Computed values

beta-Si3N4, Fe_i, charge +1, spin 3/2, about S6 symmetry, nucleus: Si with 4 N at 1.72 to 1.75 Å, 2.8 Å from the atom with the most spin, mean of 6 alike | HSE06 (remark: the isotropic part lacks core polarization) | eigenvalue of A(²⁹Si) closest to zero: 0.36 MHz | ²⁹Si hyperfine parameter A_2 (principal values ordered by magnitude): 0.43 MHz | silicon-29 hyperfine interaction along the principal axis of strongest coupling: -1.29 MHz
zinc-blende SiGe in F-43m, No. 216, nearest-neighbor Vac_Ge–Vac_Si pair, an ordered alloy, charge -1, spin 1/2, about C1 symmetry, nucleus: Si with 4 Ge at 2.39 to 2.43 Å, 5.88 Å from the atom with the most spin | HSE06 (remark: the ground state is unsure; sensitive to the k-mesh; the isotropic part lacks core polarization) | eigenvalue of A(²⁹Si) closest to zero: -20.6 MHz | ²⁹Si hyperfine parameter A_2 (principal values ordered by magnitude): -21.7 MHz | silicon-29 hyperfine interaction along the principal axis of strongest coupling: -39.4 MHz
Si-I, interstitial vanadium, charge +2, spin 3/2, about Td symmetry, nucleus: Si with 4 Si at 2.36 to 2.42 Å and 1 V at 2.76 Å, 2.76 Å from the atom with the most spin, mean of 6 alike | HSE06 (remark: the isotropic part lacks core polarization) | eigenvalue of A(²⁹Si) closest to zero: 2.40 MHz | ²⁹Si hyperfine parameter A_2 (principal values ordered by magnitude): 3.21 MHz | silicon-29 hyperfine interaction along the principal axis of strongest coupling: -6.07 MHz
α-quartz SiO2 in P3221, No. 154, Au_Si, charge 0, spin 1/2, about C1 symmetry, nucleus: Si with 4 O at 1.60 to 1.65 Å, 1.65 Å from the atom with the most spin | HSE06 (remark: the isotropic part lacks core polarization) | eigenvalue of A(²⁹Si) closest to zero: 14.4 MHz | ²⁹Si hyperfine parameter A_2 (principal values ordered by magnitude): 15.6 MHz | silicon-29 hyperfine interaction along the principal axis of strongest coupling: 15.9 MHz
4H-SiC in P63mc, Mg on Si's site next to interstitial H, 4H polytype, charge 0, spin 1/2, on the quasi-cubic site of Si, about C1 symmetry, nucleus: Si with 4 C at 1.86 to 1.91 Å, 1.87 Å from the atom with the most spin | HSE06 (remark: the isotropic part lacks core polarization) | eigenvalue of A(²⁹Si) closest to zero: 24.9 MHz | ²⁹Si hyperfine parameter A_2 (principal values ordered by magnitude): 25.4 MHz | silicon-29 hyperfine interaction along the principal axis of strongest coupling: 26.2 MHz